H loss from SiHI₃* to give SiI₃* and H* on the Si-terminated (101̄1) facet of hexagonal-phase MoSi₂
functional: r2SCAN+rVV10//rev-vdW-DF2
remark: the same calculation in rev-vdW-DF2 missed its lab check; the saddle is mainly another motion than the bond's breaking; further bonds break past the saddle
energy barrier for the surface reaction from the adsorbed initial state: 0.19 eV
apparent activation barrier, referenced to the gas-phase reactant: -0.52 eV

HCOOH* dissociation to COOH* and H* on the Rh(111) surface at a Cp precoverage of 1.9 nm⁻², cell cross-section 1.57 nm^2
functional: RPBE//rev-vdW-DF2
remark: an adsorbed state may be short-lived
energy barrier for the surface reaction from the adsorbed initial state: 0.57 eV

the reaction MoCp(CO)2(NO)* → MoCp(CO)2* + NO* on Mo(321) precovered with 6.6 CO per nm², 1.67 nm² cell
functional: rev-vdW-DF2
remark: this method missed its lab check on clean surfaces' barriers; the saddle has no imaginary mode on a rigid slab; the layer rearranges into a higher form than its reference, and a lower one may exist
energy barrier for the surface reaction from the adsorbed initial state: 0.87 eV
apparent activation barrier, referenced to the gas-phase reactant: -4.13 eV

the reaction NH3* → NH2* + H* on Ru(10-15) precovered with 1.8 (EtCp) per nm², 1.69 nm² cell
functional: RPBE//rev-vdW-DF2
energy barrier for the surface reaction from the adsorbed initial state: 0.95 eV
ETS − E(separately adsorbed products): 1.75 eV

reaction Si3H8* → SiH3SiH2* + SiH3* on Si-terminated CoSi2(111) precovered with 3.4 (EtCp) per nm², cell cross-section 1.49 nm^2
functional: optB88-vdW//rev-vdW-DF2
remark: the same calculation in rev-vdW-DF2 missed its lab check on clean surfaces' barriers; the layer has a lower arrangement that the search missed; only an estimate, as no saddle converged
energy barrier for the surface reaction from the adsorbed initial state: 3.06 eV
apparent activation barrier, referenced to the gas-phase reactant: 2.43 eV

reaction Al(N(CH3)2)3* → Al(N(CH3)2)2* + N(CH3)2* on Al-terminated θ-CuAl2(001) precovered with 21.9 Cu per nm², cell cross-section 1.83 nm^2
functional: rev-vdW-DF2
remark: this method missed its lab check on clean surfaces' barriers; the surface itself rearranges; the layer has a lower arrangement that the search missed; the layer rearranges into a lower form than its reference; the layer is metastable
energy barrier for the surface reaction from the adsorbed initial state: 0.71 eV

loss of one H atom from adsorbed CH₃CH₂OH to the Ir(111) surface, leaving CH₃CH₂O* and H*, at a chlorine precoverage of 7.8 atoms per nm², cell cross-section 1.03 nm^2
functional: RPBE//rev-vdW-DF2
remark: the layer rearranges into a higher form than its reference, and a lower one may exist; the search may have missed a lower arrangement of the layer; the reactant is unbound in this method, so this means little
energy barrier for the surface reaction from the adsorbed initial state: 1.45 eV

loss of one H atom from adsorbed CH₃CH(CH₃)NCHCH₃ to the surface, forming CH₃CH(CH₃)NCCH₃* and H*, on Al-terminated Ni₂Al₃(101̄1)
functional: rev-vdW-DF2
remark: this method missed its lab check
energy barrier for the surface reaction from the adsorbed initial state: 0.51 eV
apparent activation barrier, referenced to the gas-phase reactant: -1.73 eV

Ta(NH)I₃*-to-Ta(HI)NI₂* step on an ε-TaN(101̄1) slab terminated by N atoms
functional: r2SCAN+rVV10//rev-vdW-DF2
remark: the same calculation in rev-vdW-DF2 missed its lab check; a pose with a barely broken bond is lower; the path's real top is probably higher; only an estimate, as no saddle converged
energy barrier for the surface reaction from the adsorbed initial state: 0.77 eV

surface reaction cyclo[C(CH₂CH₃)CH₂CH₂CH₂CH]* → cyclo[C(CH₂CH₃)CH₂CH₂CHCH]* + H* over the Al-terminated (100) plane of NiAl
functional: optB88-vdW//rev-vdW-DF2
remark: the same calculation in rev-vdW-DF2 missed its lab check
energy barrier for the surface reaction from the adsorbed initial state: 0.86 eV
apparent activation barrier, referenced to the gas-phase reactant: -0.94 eV

Al(CH₃)ClF* dissociation to Al(CH₃)F* + Cl* on the RuAl(110) surface exposing both Al and Ru
functional: rev-vdW-DF2
remark: this method missed its lab check
energy barrier for the surface reaction from the adsorbed initial state: 0.11 eV
apparent activation barrier, referenced to the gas-phase reactant: -1.84 eV

the reaction SiH3Cl* → SiH3* + Cl* on Si-terminated NbSi2(10-12) precovered with 3.9 N(CH3)2 per nm², 1.53 nm² cell
functional: rev-vdW-DF2
remark: this method missed its lab check on clean surfaces' barriers; an adsorbed state may be short-lived; the layer rearranges into a higher form than its reference, and a lower one may exist; only an estimate, as no saddle converged
energy barrier for the surface reaction from the adsorbed initial state: 0.21 eV